Calculated properties

scalar-relativistic PBE0 predicts that an isolated pair of neutral Rh atoms (lowest electronic state found, relative to the separate atoms) (remark: not checked against measurements) has an interaction energy (1.4 Å apart) of 25.62 eV, an interaction energy (1.5 Å apart) of 14.48 eV, an interaction energy (1.6 Å apart) of 7.457 eV, an interaction energy (1.8 Å apart) of 0.829 eV, an interaction energy (2 Å apart) of -1.115 eV and an interaction energy (2.2 Å apart) of -1.697 eV.

scalar-relativistic Hartree-Fock gives a two-atom system of uncharged O and Ar in free space (lowest electronic state found, relative to the separate atoms) (remark: not checked against measurements) an interaction energy (2.4 Å apart) of 0.385 eV, an interaction energy (2.6 Å apart) of 0.185 eV and an interaction energy (2.8 Å apart) of 0.088 eV.

scalar-relativistic r2SCAN predicts that a two-atom system of uncharged Cr and In in free space (lowest electronic state found, relative to the separate atoms) (remark: not checked against measurements) has an interaction energy (0.6 Å apart) of 1046.2 eV, an interaction energy (0.7 Å apart) of 591.7 eV, an interaction energy (0.8 Å apart) of 357.2 eV, an interaction energy (0.9 Å apart) of 227.8 eV, an interaction energy (1 Å apart) of 150.7 eV and an interaction energy (1.1 Å apart) of 101.5 eV.

scalar-relativistic CCSD(T) predicts that an isolated pair of neutral Ca and Ag atoms (lowest electronic state found, relative to the separate atoms) (remark: not checked against measurements) has an interaction energy (2.2 Å apart) of 0.146 eV and an interaction energy (2.4 Å apart) of -0.632 eV.

scalar-relativistic Hartree-Fock predicts that a two-atom system of uncharged Rb and Tl in free space (lowest electronic state found, relative to the separate atoms) (remark: not checked against measurements; lacks spin-orbit coupling, which matters here) has an interaction energy (1.1 Å apart) of 178.4 eV, an interaction energy (1.2 Å apart) of 119.7 eV, an interaction energy (1.3 Å apart) of 82.15 eV, an interaction energy (1.4 Å apart) of 57.35 eV, an interaction energy (1.5 Å apart) of 40.61 eV and an interaction energy (1.6 Å apart) of 29.11 eV.

scalar-relativistic CCSD(T) gives a two-atom system of uncharged Co and Ru in free space (lowest electronic state found, relative to the separate atoms) (remark: not checked against measurements; less sure, as one determinant describes the pair poorly) an interaction energy (0.9 Å apart) of 177.4 eV, an interaction energy (1 Å apart) of 105.1 eV, an interaction energy (1.4 Å apart) of 11.45 eV, an interaction energy (1.6 Å apart) of 2.635 eV, an interaction energy (1.8 Å apart) of -0.820 eV and an interaction energy (2 Å apart) of -1.943 eV.

scalar-relativistic LDA gives an isolated pair of neutral Ca and Sn atoms (lowest electronic state found, relative to the separate atoms) (remark: not checked against measurements) an interaction energy (1.2 Å apart) of 73.10 eV, an interaction energy (1.3 Å apart) of 49.49 eV, an interaction energy (1.4 Å apart) of 33.37 eV, an interaction energy (1.5 Å apart) of 22.45 eV, an interaction energy (1.6 Å apart) of 15.07 eV and an interaction energy (1.8 Å apart) of 6.658 eV.

scalar-relativistic CCSD(T) predicts that a two-atom system of uncharged V and Ag in free space (lowest electronic state found, relative to the separate atoms) (remark: not checked against measurements) has an interaction energy (0.3 Å apart) of 7173.5 eV, an interaction energy (0.35 Å apart) of 4819.9 eV, an interaction energy (0.4 Å apart) of 3369.2 eV, an interaction energy (0.45 Å apart) of 2425.1 eV, an interaction energy (0.5 Å apart) of 1793.6 eV and an interaction energy (0.6 Å apart) of 1008.1 eV.

scalar-relativistic PBE0 predicts that a two-atom system of uncharged Ti and Bi in free space (lowest electronic state found, relative to the separate atoms) (remark: not checked against measurements) has an interaction energy (0.7 Å apart) of 782.6 eV, an interaction energy (0.8 Å apart) of 475.2 eV, an interaction energy (0.9 Å apart) of 302.7 eV and an interaction energy (1 Å apart) of 199.5 eV.

scalar-relativistic MP2 predicts that a two-atom system of uncharged Ni and Tl in free space (lowest electronic state found, relative to the separate atoms) (remark: not checked against measurements; lacks spin-orbit coupling, which matters here) has an interaction energy (1 Å apart) of 185.7 eV, an interaction energy (1.1 Å apart) of 118.8 eV, an interaction energy (1.2 Å apart) of 75.47 eV, an interaction energy (1.3 Å apart) of 47.16 eV, an interaction energy (1.4 Å apart) of 29.06 eV and an interaction energy (2.2 Å apart) of -1.436 eV.

scalar-relativistic ωB97M-V predicts that a two-atom system of uncharged Br and Cd in free space (lowest electronic state found, relative to the separate atoms) (remark: not checked against measurements) has an interaction energy (2.2 Å apart) of -1.123 eV and an interaction energy (2.4 Å apart) of -1.625 eV.

scalar-relativistic CCSD(T) gives a two-atom system of uncharged Be and Mn in free space (lowest electronic state found, relative to the separate atoms) (remark: not checked against measurements) an interaction energy (0.8 Å apart) of 49.36 eV, an interaction energy (0.9 Å apart) of 29.93 eV, an interaction energy (1 Å apart) of 19.01 eV, an interaction energy (1.1 Å apart) of 12.73 eV, an interaction energy (1.2 Å apart) of 8.997 eV and an interaction energy (1.5 Å apart) of 3.895 eV.

scalar-relativistic ωB97M-V predicts that a two-atom system of uncharged Lu and Pt in free space (lowest electronic state found, relative to the separate atoms) (remark: not checked against measurements) has an interaction energy (0.45 Å apart) of 7340.9 eV, an interaction energy (0.5 Å apart) of 5161.2 eV, an interaction energy (0.6 Å apart) of 2610.4 eV, an interaction energy (0.7 Å apart) of 1413.6 eV, an interaction energy (0.8 Å apart) of 800.5 eV and an interaction energy (0.9 Å apart) of 465.5 eV.

scalar-relativistic ωB97M-V gives a two-atom system of uncharged Cl and Co in free space (lowest electronic state found, relative to the separate atoms) (remark: not checked against measurements) an interaction energy (1.8 Å apart) of -2.654 eV.

scalar-relativistic ωB97M-V predicts that a two-atom system of uncharged Mg and Cd in free space (lowest electronic state found, relative to the separate atoms) (remark: not checked against measurements) has an interaction energy (0.2 Å apart) of 10392.1 eV, an interaction energy (0.25 Å apart) of 6384.1 eV, an interaction energy (0.3 Å apart) of 4208.9 eV, an interaction energy (0.35 Å apart) of 2938.1 eV, an interaction energy (0.4 Å apart) of 2101.2 eV and an interaction energy (0.45 Å apart) of 1513.8 eV.

scalar-relativistic r2SCAN gives an isolated pair of neutral V and Rb atoms (lowest electronic state found, relative to the separate atoms) (remark: not checked against measurements; r2SCAN's free V atom has a configuration that isn't the lowest in CCSD(T)) an interaction energy (0.9 Å apart) of 197.0 eV, an interaction energy (1 Å apart) of 126.9 eV, an interaction energy (1.1 Å apart) of 83.44 eV, an interaction energy (1.2 Å apart) of 55.06 eV, an interaction energy (1.3 Å apart) of 36.82 eV and an interaction energy (1.4 Å apart) of 24.73 eV.

scalar-relativistic ωB97M-V gives a two-atom system of uncharged Ti and Fe in free space (lowest electronic state found, relative to the separate atoms) (remark: not checked against measurements) an interaction energy (1.1 Å apart) of 26.71 eV, an interaction energy (1.2 Å apart) of 13.42 eV, an interaction energy (1.3 Å apart) of 5.989 eV, an interaction energy (1.4 Å apart) of 2.197 eV and an interaction energy (1.5 Å apart) of 0.551 eV.

scalar-relativistic LDA gives an isolated pair of neutral Be and Re atoms (lowest electronic state found, relative to the separate atoms) (remark: not checked against measurements) an interaction energy (0.45 Å apart) of 653.1 eV, an interaction energy (0.5 Å apart) of 475.7 eV and an interaction energy (0.6 Å apart) of 266.6 eV.

scalar-relativistic LDA predicts that a two-atom system of uncharged Ti and Co in free space (lowest electronic state found, relative to the separate atoms) (remark: not checked against measurements) has an interaction energy (1.1 Å apart) of 24.77 eV, an interaction energy (1.2 Å apart) of 10.57 eV, an interaction energy (1.3 Å apart) of 2.359 eV, an interaction energy (1.4 Å apart) of -2.115 eV, an interaction energy (1.5 Å apart) of -4.387 eV and an interaction energy (1.6 Å apart) of -5.405 eV.

scalar-relativistic ωB97M-V gives a two-atom system of uncharged P and As in free space (lowest electronic state found, relative to the separate atoms) (remark: not checked against measurements) an interaction energy (1.8 Å apart) of -3.660 eV and an interaction energy (2 Å apart) of -4.290 eV.

scalar-relativistic ωB97M-V gives a two-atom system of uncharged P and Bi in free space (lowest electronic state found, relative to the separate atoms) (remark: not checked against measurements; lacks spin-orbit coupling, which matters here) an interaction energy (1 Å apart) of 154.2 eV, an interaction energy (1.1 Å apart) of 101.3 eV, an interaction energy (1.2 Å apart) of 67.33 eV, an interaction energy (1.3 Å apart) of 44.55 eV, an interaction energy (1.4 Å apart) of 28.84 eV and an interaction energy (1.5 Å apart) of 17.87 eV.

scalar-relativistic MP2 gives a two-atom system of uncharged O and Mg in free space (lowest electronic state found, relative to the separate atoms) (remark: not checked against measurements) an interaction energy (0.3 Å apart) of 1022.2 eV, an interaction energy (0.35 Å apart) of 705.6 eV, an interaction energy (0.4 Å apart) of 495.8 eV, an interaction energy (0.45 Å apart) of 354.8 eV, an interaction energy (0.5 Å apart) of 258.7 eV and an interaction energy (0.6 Å apart) of 145.6 eV.

scalar-relativistic CCSD(T) gives a two-atom system of uncharged Mo and Ir in free space (lowest electronic state found, relative to the separate atoms) (remark: not checked against measurements) an interaction energy (0.4 Å apart) of 7412.0 eV, an interaction energy (0.45 Å apart) of 5163.8 eV, an interaction energy (0.5 Å apart) of 3648.5 eV, an interaction energy (0.6 Å apart) of 1963.5 eV, an interaction energy (0.7 Å apart) of 1130.7 eV and an interaction energy (0.8 Å apart) of 663.4 eV.

scalar-relativistic MP2 gives an isolated pair of neutral C and F atoms (lowest electronic state found, relative to the separate atoms) (remark: not checked against measurements) an interaction energy (0.25 Å apart) of 839.6 eV, an interaction energy (0.3 Å apart) of 583.7 eV, an interaction energy (0.35 Å apart) of 421.3 eV, an interaction energy (0.4 Å apart) of 301.6 eV, an interaction energy (0.45 Å apart) of 214.0 eV and an interaction energy (0.5 Å apart) of 150.7 eV.